Computed values

* alpha-quartz O2Si, Cu_Si, charge +1, spin 2, about C2 symmetry, nucleus: O with 2 Si at 1.59 to 1.63 Å, 4.29 Å from the atom with the most spin, mean of 2 alike: HSE (remark: a lower, rearranged state exists) principal ¹⁷O hyperfine value (smallest in size) 1.70 MHz, principal ¹⁷O hyperfine value (middle in size) 1.84 MHz, principal ¹⁷O hyperfine value (largest in size) -5.78 MHz, core-polarization part of the isotropic ¹⁷O hyperfine coupling 2.03 MHz